{"compound": "Au₄Cu", "space_group": "I4/mmm, no. 139", "method": "EV93", "electronic DOS in a window of about ±0.2 eV centered on the Fermi energy [states/eV per atom]": 0.273}
{"compound": "Ca2Bi3", "space_group": "C2/m", "system": "(110) surface, 12.0 Å film", "method": "GGA-PBEsol", "electronic DOS in a window of about ±0.2 eV centered on the Fermi energy [states/eV per atom]": 0.497}
{"compound": "AlSiY", "space_group": "P6̄2m, no. 189", "method": "HSE", "remark": "doubtful: it includes the strain energy of another functional's geometry", "E_form [eV per atom]": -0.62}
{"compound": "GeMgO₄Zn", "space_group": "Cm, no. 8", "method": "WC", "average volume per atom [Å3/atom]": 12.0}
{"compound": "(010)-oriented AgLaSSrTe₂ surface", "space_group": "Cmcm, no. 63", "system": "film thickness 7.2 Å", "method": "r2SCAN+D3(BJ)-ATM", "electron affinity [eV]": 2.69}
{"compound": "Cd5ZnS3Te3", "space_group": "Cm", "system": "In substituting for Cd (site 2 of 5), 1 in 15", "method": "GGA-PBEsol", "remark": "doubtful", "ΔE_sub [eV]": 0.79}
{"compound": "ordered FeGa₀.₂₅Al₀.₇₅", "space_group": "Pmmm, no. 47", "system": "Zn_Fe (next to 6 Al and 2 Ga), Zn doping level: 6.25%", "method": "GGA-PBEsol", "electronic DOS in a window of about ±0.4 eV centered on the Fermi energy [states/eV per atom]": 1.032, "spin polarization near EF [%]": -47.32, "M_tot per cell [μ_B]": 8.386, "largest local magnetic moment (spin contribution) [μ_B]": 1.122}
{"compound": "AlGa₂N₃", "space_group": "Pm, no. 6", "system": "V_N⁰ (site 4 of 6), pure-element reservoirs, 48-atom supercell", "method": "LDA", "remark": "doubtful: it includes the strain energy of another functional's geometry", "defect formation energy [eV]": 5.90}